DFT results

## intermetallic MgYPd₄Sn₂ in R-3m, rhombohedral, (10-10) facet, thickness t = 4.0 Å
DFT (r2SCAN) results
specific surface energy: 1.2 J m⁻²

## intermetallic La₆InSn₂ in P-62m, hexagonal, (10-10) facet, thickness t = 22.6 Å
r2SCAN+D3(BJ)-ATM results
specific surface energy: 1.0 J m⁻²

## intermetallic Mg₄ZnGa in P4/mmm, tetragonal, (110) facet, thickness t = 11.5 Å
PET-OMat-S (machine-learned potential) results
specific surface energy: 0.6 J m⁻²

## intermetallic BaAu₅ in P6/mmm, hexagonal, (10-10) facet, thickness t = 8.0 Å
r2SCAN+rVV10 results
remark: doubtful: it includes the strain energy of another functional's geometry
specific surface energy: 1.3 J m⁻²

## niobium nickel phosphide (NbNi₄P₂) in P4₂/mnm, tetragonal, (001) facet, thickness t = 8.8 Å
DFT (LDA) results
remark: doubtful: it includes the strain energy of another functional's geometry
specific surface energy: 2.5 J m⁻²

## ilmenite-type ZnSnO₃ in R-3, rhombohedral, (10-11) facet, thickness t = 8.7 Å
rigid-ion Morse (force field) results
specific surface energy: 2.5 J m⁻²

## intermetallic LaZnAl in C2/m, monoclinic, (110) facet, thickness t = 11.8 Å
r2SCAN+SOC results
remark: doubtful: it includes the strain energy of another functional's geometry
specific surface energy: 1.3 J m⁻²

## SrMg2Rh in Cmcm, (001) surface, 16.0 Å film
SOGGA results
specific surface energy: 0.9 J m⁻²

## intermetallic ScZr₃Ru₄ in R-3m, rhombohedral, (10-10) facet, thickness t = 3.9 Å
DFT (r2SCAN) results
specific surface energy: 2.5 J m⁻²

## intermetallic TiIr₈ in I4/mmm, tetragonal, (110) facet, thickness t = 5.7 Å
DFT (r2SCAN) results
specific surface energy: 2.9 J m⁻²

## intermetallic LaY₄Al₅ in P4/mmm, tetragonal, (110) facet, thickness t = 10.2 Å
HSE03+SOC results
remark: doubtful: it includes the strain energy of another functional's geometry
specific surface energy: 1.1 J m⁻²

## KAgF3 in Pnma, (100) surface, 9.2 Å film
DFT (r2SCAN) results
specific surface energy: 0.3 J m⁻²

## sodium chromium fluoride (Na₂CrF₄) in P2₁/c, monoclinic, (010) facet, thickness t = 14.0 Å
SCAN+rVV10 results
remark: doubtful: it includes the strain energy of another functional's geometry
specific surface energy: 0.5 J m⁻²

## intermetallic LaNiAu₂ in Cmcm, orthorhombic, (110) facet, thickness t = 11.5 Å
WC results
remark: doubtful: it includes the strain energy of another functional's geometry
specific surface energy: 1.3 J m⁻²

## RhCu2Al3 in P-3m1, (11-20) surface, 8.4 Å film
HISS results
remark: doubtful: it includes the strain energy of another functional's geometry
specific surface energy: 1.5 J m⁻²

## intermetallic YPd₂ZnGa₂ in P-3m1, trigonal, (11-20) facet, thickness t = 8.5 Å
HISS results
remark: doubtful: it includes the strain energy of another functional's geometry
specific surface energy: 1.3 J m⁻²

## O4 Sr1 Te1 in Pbcn, orthorhombic, (100) facet, thickness t = 8.4 Å
r2SCAN+D3(BJ)-ATM results
specific surface energy: 1.1 J m⁻²

## cesium ytterbium iodide (CsYbI₃) in Pnma, orthorhombic, (100) facet, thickness t = 8.6 Å
DFT (r2SCAN) results
specific surface energy: 0.2 J m⁻²

## titanium tantalum tungsten nitride (TiTa₂WN₄) in P3m1, trigonal, (11-20) facet, thickness t = 5.8 Å
hybrid DFT (HSE06) results
remark: doubtful: it includes the strain energy of another functional's geometry
specific surface energy: 3.1 J m⁻²

## Co2PtNi3 in Amm2, (010) surface, 6.4 Å film
EAM (force field) results
specific surface energy: 2.4 J m⁻²

## intermetallic Ti₂TaMo₆ in C2/m, monoclinic, (010) facet, thickness t = 6.6 Å
DFT-PBEsol results
specific surface energy: 3.1 J m⁻²

## gadolinium silicide (GdSi) in Pnma, orthorhombic, (010) facet, thickness t = 3.8 Å
hybrid DFT (HSE06) results
remark: doubtful: it includes the strain energy of another functional's geometry
specific surface energy: 1.2 J m⁻²

## sodium copper zirconium sulfide (Na₂Cu₂ZrS₄) in C2/m, monoclinic, (001) facet, thickness t = 6.5 Å
vdW-DF-cx results
remark: doubtful: it includes the strain energy of another functional's geometry
specific surface energy: 0.4 J m⁻²

## Mg2 S1 Te1 in R3m, rhombohedral, (11-20) facet, thickness t = 12.8 Å
WC results
remark: doubtful: it includes the strain energy of another functional's geometry
specific surface energy: 0.4 J m⁻²